Computed values

[ωB97X-D3(BJ)] gaseous MoS⁺, quartet, cation of: molybdenum monosulfide: d(Mo–S) = 2.033 angstrom
[ωB97M-V/SMD//B3LYP-D4] the aqueous cleavage of the Si-Ge bond of Si(GeH3)(OH)2-GeH3 (a cluster model of SiGe) by acid hydrolysis with H3O⁺, 3 further explicit waters, etchant at 1 mol/L, direct path with no adduct (remark: this method missed its lab check; probably too high, as the hydronium must stay beside the bond): free energy of the pre-reaction complex with respect to the isolated reactants at 25 °C = 32.1 kJ/mol, Gibbs free energy of the first transition state (Si–O formation, Si–Ge cleavage and H transfer) relative to the separated reactants at 25 °C = 123.9 kJ/mol, ΔG of the intermediate vs. separated reactants (bond broken, new group bound to the center, 25 °C) = 109.8 kJ/mol, relative free energy of the product complex (PC) at 25 °C, with the sum of the isolated reactants set to zero = -48.8 kJ/mol
[r2SCAN with HSE06 band edges + a hydrogenic model with r2SCAN's band mass] zinc blende CdS in F-43m, #216, lanthanum atom occupying a cadmium lattice site (remark: less sure for a partly filled d or f shell; this method missed its lab check): trap level E_t − E_v (0/+1) = 2.08 eV, trap depth E_c − E_t (0/+1) = 0.03 eV
[PBEsol] cubic Cu in Fm-3m, #225, Mo solute atom at the (100) surface, unreconstructed vicinal (9 -1 1) surface, steps along [011], terrace width 11.4 Å, one Mo per 7.6 Å of step length, Mo substituting for a step-edge Cu atom: z − z(unrelaxed step edge) = 0.07 angstrom, lateral position relative to the bulk-terminated step edge (lower-terrace side positive) = -0.08 angstrom, d_min(Mo-Cu) = 2.53 angstrom
[binary-encounter-Bethe (BEB) theory on Hartree-Fock orbitals with an ωB97M-V threshold] gaseous Ti(NMe2)(OH), name: (dimethylamido)(hydroxo)titanium (remark: not checked against measurements; Hartree-Fock's electronic state may differ from DFT's): k_ion (Maxwellian electrons, k_BT = 2 eV) = 8.7e-16 m³/s, k_ion (Maxwellian electrons, k_BT = 3 eV) = 4.4e-15 m³/s, k_ion (Maxwellian electrons, k_BT = 5 eV) = 2.2e-14 m³/s, k_ion (Maxwellian electrons, k_BT = 10 eV) = 9.7e-14 m³/s
[transition-state theory on r2SCAN+rVV10] amorphous SiO2 film surface with an areal OH density of 4.1/nm², (benzene)(1,3-cyclohexadiene)ruthenium adsorbed on a full inhibitor layer of bis(dimethylamino)dimethylsilane (bound by SiMe2(NMe2)2 + H* → SiC4H12N* + C2H7N; 2.1 per nm²), less one molecule per cell,, cell footprint 1.45 nm² (remark: not checked against measurements; one patch of a glass that a learned potential made; the reference layer relaxed to a lower form; the slab has a lower form; with estimated vibrations): activation energy of non-dissociative desorption at 250 °C (Arrhenius) = 0.68 eV, log10 of the pre-exponential for desorption of the adsorbed molecule without reaction, in s⁻¹, at 250 °C = 17.9, log10 k_des (k_des in s⁻¹) for desorption of the intact molecule at 150 °C = 9.8, log10 k_des (k_des in s⁻¹) for desorption of the intact molecule at 250 °C = 11.4, log10 k_des (k_des in s⁻¹) for desorption of the intact molecule at 350 °C = 12.4
[optB88-vdW//rev-vdW-DF2] reaction Ru(acac)3* → Ru(CH3C(O)CHC(CH2)O)(acac)2* + H* on Ru(0001) precovered with 0.6 acac per nm², 1.59 nm² cell, acac: acetylacetonate (remark: the same calculation in rev-vdW-DF2 missed its lab check on clean surfaces' barriers): activation energy (E_a) relative to the adsorbed reactant state = 0.26 eV, TS energy shift, covered minus clean surface, gas-referenced = -0.09 eV
[detailed balance with unit sticking on optB88-vdW//rev-vdW-DF2] cyclo[CH2CH2CH2CH2CHCH] adsorbed on Si-terminated Mo5Si3(110) (remark: the same calculation in rev-vdW-DF2 missed its lab check on binding energies): log10(k_d/s⁻¹) for desorption at 200 °C = 3.1, log10(k_d/s⁻¹) for desorption at 300 °C = 5.7, log10(k_d/s⁻¹) for desorption at 400 °C = 7.5